Simulation summary

| Crystal | Space group | Theory | Band gap pressure coefficient [meV/GPa] | Calculated band gap volume deformation potential [eV] | Calculated direct band gap deformation potential ∂Eg,dir/∂ln V [eV] | Bulk modulus (K) [GPa] |
|---|---|---|---|---|---|---|
| GeSbTe3 | R-3 | r2SCAN+rVV10 | -87.7 | 1.94 | 3.04 | 22.2 |